Computed values

isolated H⁰–La⁰ atom pair, energies in the center-of-mass system, collision at zero impact parameter, lowest state found / scalar-relativistic ωB97M-V (remark: not checked against measurements) / distance of closest approach r0 at E = 1000 eV 0.2164 Å / distance of closest approach r0 at E = 3000 eV 0.116 Å
isolated Co⁰–Cu⁰ atom pair, energies in the center-of-mass system, collision at zero impact parameter, lowest state found / scalar-relativistic CCSD(T) (remark: not checked against measurements) / distance of closest approach r0 at E = 1 eV 1.741 Å / distance of closest approach r0 at E = 3 eV 1.625 Å / distance of closest approach r0 at E = 30 eV 1.198 Å / distance of closest approach r0 at E = 1000 eV 0.527 Å / distance of closest approach r0 at E = 3000 eV 0.3772 Å
an isolated pair of neutral Ar and Ba atoms, lowest electronic state found, head-on collision, by centre-of-mass energy / scalar-relativistic r2SCAN (remark: not checked against measurements) / distance of closest approach r0 at E = 1 eV 2.549 Å / distance of closest approach r0 at E = 3 eV 2.232 Å / distance of closest approach r0 at E = 10 eV 1.874 Å / distance of closest approach r0 at E = 30 eV 1.537 Å / distance of closest approach r0 at E = 100 eV 1.176 Å / distance of closest approach r0 at E = 300 eV 0.871 Å
an isolated pair of neutral Y and Bi atoms, lowest electronic state found, head-on collision, by centre-of-mass energy / scalar-relativistic LDA (remark: not checked against measurements) / distance of closest approach r0 at E = 300 eV 0.995 Å / distance of closest approach r0 at E = 1000 eV 0.740 Å / distance of closest approach r0 at E = 3000 eV 0.537 Å
isolated Na⁰–Cl⁰ atom pair, energies in the center-of-mass system, collision at zero impact parameter, lowest state found / scalar-relativistic ωB97M-V (remark: not checked against measurements) / distance of closest approach r0 at E = 1 eV 1.642 Å / distance of closest approach r0 at E = 3 eV 1.566 Å / distance of closest approach r0 at E = 10 eV 1.392 Å / distance of closest approach r0 at E = 30 eV 1.120 Å / distance of closest approach r0 at E = 100 eV 0.811 Å / distance of closest approach r0 at E = 300 eV 0.595 Å
isolated Pd⁰–Pt⁰ atom pair, energies in the center-of-mass system, collision at zero impact parameter, lowest state found / scalar-relativistic Hartree-Fock (remark: not checked against measurements; lacks spin-orbit coupling, which matters here) / distance of closest approach r0 at E = 1 eV 2.120 Å / distance of closest approach r0 at E = 3 eV 1.981 Å / distance of closest approach r0 at E = 10 eV 1.738 Å / distance of closest approach r0 at E = 30 eV 1.494 Å / distance of closest approach r0 at E = 100 eV 1.215 Å
isolated K⁰–Zr⁰ atom pair, energies in the center-of-mass system, collision at zero impact parameter, lowest state found / scalar-relativistic MP2 (remark: not checked against measurements) / distance of closest approach r0 at E = 1000 eV 0.558 Å
isolated Be⁰–Al⁰ atom pair, energies in the center-of-mass system, collision at zero impact parameter, lowest state found / scalar-relativistic Hartree-Fock (remark: not checked against measurements) / distance of closest approach r0 at E = 1000 eV 0.2301 Å / distance of closest approach r0 at E = 3000 eV 0.1224 Å
isolated S⁰–Rh⁰ atom pair, energies in the center-of-mass system, collision at zero impact parameter, lowest state found / scalar-relativistic r2SCAN (remark: not checked against measurements) / distance of closest approach r0 at E = 1000 eV 0.547 Å / distance of closest approach r0 at E = 3000 eV 0.3746 Å
isolated Si⁰–Os⁰ atom pair, energies in the center-of-mass system, collision at zero impact parameter, lowest state found / scalar-relativistic r2SCAN (remark: not checked against measurements; lacks spin-orbit coupling, which matters here) / distance of closest approach r0 at E = 1 eV 1.648 Å / distance of closest approach r0 at E = 3 eV 1.594 Å / distance of closest approach r0 at E = 10 eV 1.467 Å / distance of closest approach r0 at E = 30 eV 1.280 Å / distance of closest approach r0 at E = 100 eV 1.029 Å
isolated Al⁰–Tc⁰ atom pair, energies in the center-of-mass system, collision at zero impact parameter, lowest state found / scalar-relativistic Hartree-Fock (remark: not checked against measurements) / distance of closest approach r0 at E = 1 eV 2.075 Å / distance of closest approach r0 at E = 3 eV 1.851 Å / distance of closest approach r0 at E = 10 eV 1.561 Å / distance of closest approach r0 at E = 30 eV 1.295 Å / distance of closest approach r0 at E = 100 eV 1.008 Å / distance of closest approach r0 at E = 300 eV 0.750 Å
isolated O⁰–K⁰ atom pair, energies in the center-of-mass system, collision at zero impact parameter, lowest state found / scalar-relativistic PBE0 (remark: not checked against measurements) / distance of closest approach r0 at E = 1 eV 1.501 Å / distance of closest approach r0 at E = 3 eV 1.394 Å / distance of closest approach r0 at E = 10 eV 1.178 Å / distance of closest approach r0 at E = 30 eV 0.963 Å / distance of closest approach r0 at E = 100 eV 0.748 Å / distance of closest approach r0 at E = 300 eV 0.559 Å
an isolated pair of neutral Be and Cr atoms, lowest electronic state found, head-on collision, by centre-of-mass energy / scalar-relativistic r2SCAN (remark: not checked against measurements) / distance of closest approach r0 at E = 1 eV 1.732 Å / distance of closest approach r0 at E = 3 eV 1.518 Å / distance of closest approach r0 at E = 10 eV 1.170 Å / distance of closest approach r0 at E = 30 eV 0.899 Å / distance of closest approach r0 at E = 100 eV 0.668 Å / distance of closest approach r0 at E = 300 eV 0.4618 Å
an isolated pair of neutral Co and Lu atoms, lowest electronic state found, head-on collision, by centre-of-mass energy / scalar-relativistic MP2 (remark: not checked against measurements; less sure, as one determinant describes the pair poorly) / distance of closest approach r0 at E = 100 eV 1.028 Å / distance of closest approach r0 at E = 300 eV 0.834 Å
isolated C⁰–Al⁰ atom pair, energies in the center-of-mass system, collision at zero impact parameter, lowest state found / scalar-relativistic MP2 (remark: not checked against measurements) / distance of closest approach r0 at E = 1 eV 1.429 Å / distance of closest approach r0 at E = 3 eV 1.352 Å / distance of closest approach r0 at E = 10 eV 1.181 Å / distance of closest approach r0 at E = 30 eV 0.939 Å / distance of closest approach r0 at E = 100 eV 0.656 Å / distance of closest approach r0 at E = 300 eV 0.4577 Å
an isolated pair of neutral Ti and V atoms, lowest electronic state found, head-on collision, by centre-of-mass energy / scalar-relativistic LDA (remark: not checked against measurements) / distance of closest approach r0 at E = 1 eV 1.380 Å / distance of closest approach r0 at E = 3 eV 1.340 Å / distance of closest approach r0 at E = 10 eV 1.243 Å / distance of closest approach r0 at E = 30 eV 1.096 Å / distance of closest approach r0 at E = 100 eV 0.885 Å / distance of closest approach r0 at E = 300 eV 0.688 Å